| Compound | Space group | Functional | Remark | Result |
|---|---|---|---|---|
| β-TiCl3 | - | optB88-vdW//rev-vdW-DF2 | not checked against measurements; has imaginary modes; open d shells are described poorly without a U | harmonic-phonon reaction enthalpy for formation from solid Ti and Cl2 gas (298 K, 1 bar) -1.864 eV per atom |
| tetragonal WSi2 | I4/mmm | RPBE//rev-vdW-DF2 | - | ΔfH at T = 298 K within the harmonic approximation -0.308 eV per atom |
| ZrB12 | Fm-3m | optB88-vdW//rev-vdW-DF2 | not checked against measurements | ΔfH at T = 298 K within the harmonic approximation -0.234 eV per atom |
| Zr2Al3 | Fdd2 | optB88-vdW//rev-vdW-DF2 | - | ΔfH at T = 298 K within the harmonic approximation -0.524 eV per atom |
| Ta5N6 | P63/mcm | r2SCAN+rVV10//rev-vdW-DF2 | not checked against measurements | harmonic-phonon reaction enthalpy for formation from solid Ta and N2 gas (298 K, 1 bar) -1.371 eV per atom |
| Pd5Al | Pnma | RPBE//rev-vdW-DF2 | counts from a falsely ferromagnetic state of an element | ΔfH at T = 298 K within the harmonic approximation -0.450 eV per atom |
| α-Zn3P2 | P42/nmc | optB88-vdW//rev-vdW-DF2 | not checked against measurements | heat of formation at 298 K from solid zinc and black phosphorus, with harmonic phonons -0.216 eV per atom |
| β-Nb3Br8 | - | r2SCAN+rVV10//rev-vdW-DF2 | not checked against measurements; open d shells are described poorly without a U | harmonic-phonon reaction enthalpy for formation from solid Nb and Br2 gas (298 K, 1 bar) -1.334 eV per atom |
| Pd6P | P21/c | optB88-vdW//rev-vdW-DF2 | not checked against measurements; counts from a falsely ferromagnetic state of an element | heat of formation at 298 K from solid palladium and black phosphorus, with harmonic phonons -0.280 eV per atom |
| Sc2C | P-3m1 | r2SCAN+rVV10//rev-vdW-DF2 | not checked against measurements; counts from a magnetic state of an element, which rev-vdW-DF2 finds nonmagnetic | ΔfH at T = 298 K within the harmonic approximation -0.584 eV per atom |
| arsenopyrite-type RhP2 | P21/c | r2SCAN+rVV10//rev-vdW-DF2 | not checked against measurements | heat of formation at 298 K from solid rhodium and black phosphorus, with harmonic phonons -0.746 eV per atom |
| MoOCl4 | P-1 | rev-vdW-DF2 | not checked against measurements; has imaginary modes | enthalpy of formation at 298 K, harmonic phonons, from solid Mo with O2 gas at 1 bar and Cl2 gas at 1 bar -1.214 eV per atom |
| NbP2 | C2/m | rev-vdW-DF2 | not checked against measurements | heat of formation at 298 K from solid niobium and black phosphorus, with harmonic phonons -0.743 eV per atom |
| fluorite-type ScH2 | Fm-3m | r2SCAN+rVV10//rev-vdW-DF2 | not checked against measurements; counts from a magnetic state of an element, which rev-vdW-DF2 finds nonmagnetic | harmonic-phonon reaction enthalpy for formation from solid Sc and H2 gas (298 K, 1 bar) -0.761 eV per atom |
| corundum V2O3 | R-3c | rev-vdW-DF2 | not checked against measurements; open d shells are described poorly without a U | harmonic-phonon reaction enthalpy for formation from solid V and O2 gas (298 K, 1 bar) -2.430 eV per atom |
| Rh2Zn11 | I-43m | optB88-vdW//rev-vdW-DF2 | not checked against measurements | ΔfH at T = 298 K within the harmonic approximation -0.235 eV per atom |
| ScI3 | R-3 | rev-vdW-DF2 | not checked against measurements | harmonic-phonon reaction enthalpy for formation from solid Sc and I2 gas (298 K, 1 bar) -1.569 eV per atom |
| Rh2Si | Pnma | rev-vdW-DF2 | - | ΔfH at T = 298 K within the harmonic approximation -0.692 eV per atom |
| NiBr2 | R-3m | optB88-vdW//rev-vdW-DF2 | not checked against measurements; open d shells are described poorly without a U | harmonic-phonon reaction enthalpy for formation from solid Ni and Br2 gas (298 K, 1 bar) -0.659 eV per atom |
| rock-salt TiN | Fm-3m | RPBE//rev-vdW-DF2 | not checked against measurements | harmonic-phonon reaction enthalpy for formation from solid Ti and N2 gas (298 K, 1 bar) -1.517 eV per atom |
| rhombohedral B4C | R-3m | r2SCAN+rVV10//rev-vdW-DF2 | not checked against measurements | ΔfH at T = 298 K within the harmonic approximation -0.053 eV per atom |
| Ta3O8 | Pmma | optB88-vdW//rev-vdW-DF2 | not checked against measurements; open d shells are described poorly without a U | harmonic-phonon reaction enthalpy for formation from solid Ta and O2 gas (298 K, 1 bar) -2.875 eV per atom |
| HfI4 | C2/c | r2SCAN+rVV10//rev-vdW-DF2 | not checked against measurements; has imaginary modes | harmonic-phonon reaction enthalpy for formation from solid Hf and I2 gas (298 K, 1 bar) -1.329 eV per atom |
| orthorhombic RuB2 | - | rev-vdW-DF2 | not checked against measurements; has imaginary modes | ΔfH at T = 298 K within the harmonic approximation -0.289 eV per atom |
| Ti3O | P-31c | RPBE//rev-vdW-DF2 | not checked against measurements | harmonic-phonon reaction enthalpy for formation from solid Ti and O2 gas (298 K, 1 bar) -1.285 eV per atom |
| Nb2Al | P42/mnm | RPBE//rev-vdW-DF2 | - | ΔfH at T = 298 K within the harmonic approximation -0.297 eV per atom |
| Ni2Si | Pnma | optB88-vdW//rev-vdW-DF2 | - | ΔfH at T = 298 K within the harmonic approximation -0.466 eV per atom |
| Ni3Si2 | Cmcm | optB88-vdW//rev-vdW-DF2 | - | ΔfH at T = 298 K within the harmonic approximation -0.431 eV per atom |
| C15 ScAl2 | - | r2SCAN+rVV10//rev-vdW-DF2 | counts from a magnetic state of an element, which rev-vdW-DF2 finds nonmagnetic | ΔfH at T = 298 K within the harmonic approximation -0.542 eV per atom |
| L12 Al3Sc | - | r2SCAN+rVV10//rev-vdW-DF2 | counts from a magnetic state of an element, which rev-vdW-DF2 finds nonmagnetic | ΔfH at T = 298 K within the harmonic approximation -0.493 eV per atom |
| ScF3 | R-3c | optB88-vdW//rev-vdW-DF2 | not checked against measurements; has imaginary modes | harmonic-phonon reaction enthalpy for formation from solid Sc and F2 gas (298 K, 1 bar) -4.137 eV per atom |
| ScZn12 | I4/mmm | rev-vdW-DF2 | not checked against measurements | ΔfH at T = 298 K within the harmonic approximation -0.134 eV per atom |